Simulation summary

Q: What does DD-r2SCANH with spin-orbit coupling give for orthorhombic HfO$_{3}$Sr (Pnma)?
A: The smallest vertical gap relative to the band gap E$_{g}$, both from DD-r2SCANH is 0.00 eV.

Q: What does r²SCAN give for HoTh2Si2 (P4/mbm)?
A: The D$_{calc}$ is 9.09 g/cm³, the energy above the convex hull of competing phases is 1 meV atom⁻¹ and the total DOS at the Fermi energy is 0.70 per eV per atom.

Q: What does r2SCAN+rVV10 give for CuTaF6 (R-3)?
A: The ΔH$_{f}$ is -2.92 eV atom⁻¹.

Task: estimate the r²SCAN result for the (10-11) surface of HoPtIn (P-62m).
Answer: surface energy γ 1.29 J m-2

Task: estimate the r²SCAN result for intermetallic SrPd$_{2}$Zn$_{3}$ (Cmcm).
Answer: magnetic moment 0.00 μB/atom

Task: estimate the r2SCAN+U result for YWO$_{4}$ (yttrium tungsten oxide) (Cmmm).
Answer: elastic shear modulus 82 GPa and Young's modulus 216 GPa

Task: estimate the r²SCAN result for intermetallic ErPdSn (P$\bar{6}$2m) (spin polarization neglected).
Answer: D$_{calc}$ 10.25 g/cm³ and total DOS at the Fermi energy 0.326 per eV per atom

Q: What does r2SCAN+rVV10 give for a (001)-oriented F$_{2}$NaO$_{2}$V surface (P2$_{1}$)?
A: The surface energy γ is 0.37 J m-2.